First-principles data

At the PBEsol+DMFT level, TaFe (Pm-3m) shows a largest paramagnetic-state d-shell local moment at long times of 0.833 Bohr magnetons, a maximum short-time (τ = 0) d-shell moment of 1.837 Bohr magnetons and a quasiparticle mass enhancement of 2.247. When undoped Cu2ZnGeS4 (stannite, I-42m) is measured, the band gap is 2.25 eV (300 K, direct). At the HSE06 level, a Ca substitutional on Cu in stannite Cu₂ZnGeS₄ (1 in 10) shows a calculated widest gap in the density of states around E_F of 1.355 eV and a calculated HOMO-LUMO gap of 0.000 eV. At the r²SCAN+D3(BJ) level, a Sn substitutional on Bi (site 2 of 2) in Bi₃Se₄ (R3̄m) (1 in 12) shows an a-axis lattice constant of 4.269 Å, a cell length c of 38.75 Å, a mean distance between the dopant and its 6 nearest neighbours of 3.036 Å and a ΔV_atom/V_atom of -0.067 %. According to PBEsol, Zr₃GaO (Cmcm) has a θ_D from the mean sound velocity of 426.2 K. According to OFR2, HfPtAl (P6̄2c) has an average DOS within approximately ±0.4 eV of the Fermi level of 0.393 states/eV per atom. At the HSE06 level, the K₂HF(101̄0) surface (R3̄m) (6.7 Å film) shows a VBM depth below vacuum of 3.43 eV. At the r2SCAN level, a (110)-oriented film of Mg₄In₃Ga₂ (about 8 Å thick (on the ordered crystal's own axes), with Cd for the outermost In) shows a calculated electronic band gap of 0.00 eV. At the vdW-DF3-opt1 level, a neutral Cu vacancy (16-fold site) in Cu5Sn (F-43m) (24-atom cell) shows an average DOS within approximately ±0.4 eV of the Fermi level of 0.403 states/eV per atom. At the r²SCAN+SOC level, the (010) surface of CsRbPdS2 (Imm2) (11.0 Å film) shows a γ_surf of 0.52 J/m^2. According to SevenNet-0 (machine-learned potential), a neutral Bi vacancy in Ba₄BiP (P4/mmm) (24-atom cell, from the pure elements) has a formation energy E_f of 3.16 eV. According to vdW-DF-C09, W₆PdIr (Pm3̄) has an E_form of 0.09 eV/atom. According to r²SCAN-L, the Tl₅Br₄I(100) surface (C2/m) (20.3 Å film) (remark: doubtful: it includes the strain energy of another functional's geometry) has a γ_surf of 0.19 J/m^2. At the HSE06 level, the CrPd₄(001) surface (I4/m) (5.8 Å film) (remark: not the ground state) shows an average DOS within approximately ±0.2 eV of the Fermi level of 0.375 states/eV per atom, a spin polarisation in the vicinity of the Fermi level of 35.56 % and a max. atomic spin moment m_s of 3.786 Bohr magnetons. At the HSEsol level, Ba4As (I4/m) shows an average DOS within approximately ±0.4 eV of the Fermi level of 0.770 states/eV per atom. At the r²SCAN+D3(BJ) level, a neutral Hf vacancy (site 2 of 4) in Hf4SSe6Te (P3m1) (36-atom cell) shows an avg. 1NN radial relaxation around the defect (+ outward, − inward) of 0.465 Å and a largest atomic shift in the host crystal of 0.871 Å. At the HISS level, the FrNa₂AsS₄(100) surface (I4̄2m) (3.6 Å film) shows an electron affinity (EA) of 2.95 eV. At the PET-OMat-S (machine-learned potential) level, a neutral Cr vacancy in Hf2CrRh (P4/mmm) (32-atom cell, from the pure elements) shows a formation energy E_f of 1.19 eV. According to r2SCAN, Ag substituting for Zn in chalcopyrite ZnGeP2 (I-42d) (1 in 10) has an a-axis lattice constant of 5.471 Å, a cell length c of 10.70 Å, a mean distance between the dopant and its 4 nearest neighbours of 2.431 Å and a ΔV_atom/V_atom of 0.561 %. At the TM level, Hf3Fe4In (C2/m) shows a calculated electronic band gap of 0.00 eV. According to HSE06, a (110) film of WIr3Co2 (about 8 Å thick (on the ordered crystal's own axes), with Ni for the outermost Co) (remark: doubtful) has a workfunction of 4.78 eV. According to WC, Hg₂MgZnSe₄ (I4̄) has a cell volume per atom of 26.8 Å^3/atom. At the PBEsol level, PtNi₆Sn (P6̄m2) shows an average DOS within approximately ±0.4 eV of the Fermi level of 1.446 states/eV per atom, a spin polarisation in the vicinity of the Fermi level of -22.72 % and a max. atomic spin moment m_s of 0.291 Bohr magnetons. At the PBEsol level, Sr₆CuAg₅Zn₆ (P6̄2m) shows an average DOS within approximately ±0.4 eV of the Fermi level of 0.613 states/eV per atom, a max. Γ phonon freq. (computed cell) of 158.8 1/cm and an alloy formation enthalpy from the P6̄2m parent compounds SrAgZn and SrCuZn of -4.202 meV atom⁻¹. According to HSE06+D3, a sheet of Mo2S3Te (C2/m) (2 layers) has a VBM depth below vacuum of 6.36 eV.